We ran hybrid DFT (HSE06) on FeIr₄In₃ (P4/mmm) and found that its computed band gap is 0.00 eV. We ran DFT (PBEsol) on YRh₂B₂C (I4/mmm) (at 5 GPa) (remark: without LO-TO splitting) and found that its highest zone-center phonon frequency is 1322 cm⁻¹. We ran PBEsol0 on CsCrTeO₆ (P312) (at 5 GPa) and found that its computed band gap is 3.32 eV. We ran PET-MAD-S 1.6 (machine-learned potential) on Sc₄Ru₃Pd (I4/mmm) and found that its volume is 16.6 Å³ per atom. When Li₃VO₄ (P2/c) (-1% uniaxial strain along [010]) is calculated with hybrid DFT (HSE06), the longest distance from V to its first shell of neighbours is 1.847 Å and the mean transverse strain is 0.173 %. We ran DFT (PBEsol) on EuMgAl₃ (I4̄m2) and found that its density is 3.928 g/cm³, its mean distance to the nearest neighbour is 2.757 Å, its lattice constant a is 4.324 Å, its lattice constant c is 11.63 Å and its mean distance from the Eu site to its 16 nearest neighbours is 3.465 Å. When CsZnCoH₆ (P312) is calculated with DFT (PBEsol) (remark: without LO-TO splitting), the highest zone-center phonon frequency is 1888 cm⁻¹. We ran MACE-MPA-0 (machine-learned potential) on Al₄SiO₈ (C2/m) and found that its formation energy is -3.08 eV per atom. When In₃AlN₂As₂ (P3m1) is calculated with DFT (r2SCAN), the formation energy is -0.06 eV per atom. When PuNTe (P4/nmm) (+3% biaxial strain in the (001) plane) is calculated with HSE12, the computed band gap is 0.00 eV. As measured, RuS2 (Pa-3) has a formation enthalpy of -48.1 kcal/mol (298 K). We ran PET-MAD-S 1.6 (machine-learned potential) on RuS₂ (P6₃/mmc) (remark: doubtful: it includes the strain energy of another functional's geometry) and found that its formation energy is -0.27 eV per atom. We ran PBEsol+DMFT on OsRhPtNi (Pmmm) and found that its largest lasting moment of a d shell in the paramagnet is 0.131 μB, its largest instantaneous moment of a d shell is 1.263 μB and its mass enhancement of the quasiparticles is 1.168.